At the r2SCAN meta-GGA level, Tb3NS3 [Pnma] shows an equilibrium crystal shape (ECS) elongation of 1.8, a flatness of the crystal's equilibrium form of 1.13, a Wulff area fraction of the main facet family of 30 %, a Wulff-shape surface energy Σγ_hkl A_hkl/ΣA_hkl of 0.69 J/m2, a 5 nm particle formation energy of -2.173 eV per atom and a sphericity Ψ of the equilibrium particle shape of 0.86.
At the r2SCAN meta-GGA level, Ba2Ni2Br [P-6m2] shows an equilibrium crystal shape (ECS) elongation of 1, a flatness of the crystal's equilibrium form of 1.3, a Wulff-shape surface energy Σγ_hkl A_hkl/ΣA_hkl of 0.51 J/m2, a 5 nm particle formation energy of -0.657 eV per atom, a sphericity Ψ of the equilibrium particle shape of 0.96 and an area fraction of {0001} facets in the Wulff shape of 20 %.
According to r2SCAN meta-GGA, Tb₅Al₄C₆H₂ [R3m] has an equilibrium crystal shape (ECS) elongation of 1, a flatness of the crystal's equilibrium form of 1.79, a Wulff area fraction of the main facet family of 60 %, a Wulff-shape surface energy Σγ_hkl A_hkl/ΣA_hkl of 1.07 J/m2 and a 5 nm particle formation energy of -0.386 eV per atom.